MgIr2B2 in Fddd; DFT (r2SCAN); compression modulus 187 GPa
Y2W2O9 in P21/c; DFT (r2SCAN); compression modulus 138 GPa